cubic CrHf2Mn (space group Fm-3m) was studied in DFT-PBEsol, where its magnetic moment equals 0.6 μ_B/atom. Within DFT-HSE06, GeAs2Te4 (space group R-3m) (+2% uniaxial strain along [11-20]) is found to have a theoretical Eg^dir of 0.403 eV.